Computed values

At the PBEsol + Landauer transport level, Ti at the (221)[1$\bar{1}$0] Σ9 STGB of bcc Mo (substitutional (Mo replaced), solute loading 3.36 atoms per nm²) (remark: the same calculation in r2SCAN missed its lab check on pure metals' clean boundaries; may not be converged) shows a specific resistance added to the clean boundary's of -0.057 fΩ m², a specific resistance of 0.789 fΩ m², a mean electron reflection probability of 49.4 % and a Landauer conductance per area of 0.6262 ×10¹⁵ S/m².